Computed values

Co5Mn3O16 (Cm, no. 8) by r²SCAN+U => stiffness coefficient c11 306 GPa, stiffness coefficient c12 108 GPa, stiffness coefficient c13 92.1 GPa, stiffness coefficient c22 316 GPa, stiffness coefficient c23 92.5 GPa, stiffness coefficient c33 223 GPa
CaCl2·2H2O (Pbcn, no. 60) by r²SCAN+rVV10 shifted to the HSE06 gap => refractive index n_a at 589 nm 1.60, refractive index along the b axis at 589 nm 1.60, index of refraction along c at a wavelength of 589 nm 1.61
Ag4AuBr5 (R3m, no. 160) by r²SCAN+rVV10 => hull distance 136 meV/atom, energy of cohesion 2.63 eV atom⁻¹, mass density 5.90 g cm⁻³, ΔH_f (incl. SOC) -0.229 eV atom⁻¹
ZrCuAl2 (P4/mmm, no. 123) by r2SCAN => real permittivity ε′ at 633 nm 3.2, imaginary permittivity ε″ at 633 nm 14
HgFe2S2 (I4/mmm, no. 139) by r²SCAN+rVV10 => calculated E_gap 0.44 eV
LaMgRhGe2 (I-4m2, no. 119) by r2SCAN => 4s orbital population per Ge atom (occupied states) 1.4, E_F-referenced center of mass of the occupied Ge 4s partial DOS -8.76 eV, 4p orbital population per Ge atom (occupied states) 3.2, E_F-referenced center of mass of the occupied Ge 4p partial DOS -2.72 eV
KCaPuCl6 (P-31c, no. 163) by r²SCAN+U => magnetization 0.20 T
Hf3CoPd2Zn3 (P-62m) by r2SCAN => main component V_zz of the EFG tensor at Hf -13.3 ×10²¹ V/m², (V_xx − V_yy)/V_zz at the Hf site 0.61, Hf quadrupolar coupling constant C_Q (absolute value) 1087 MHz, frequency of the uppermost Hf NQR line 224 MHz, main component V_zz of the EFG tensor at Co 2.17 ×10²¹ V/m², (V_xx − V_yy)/V_zz at the Co site 0.00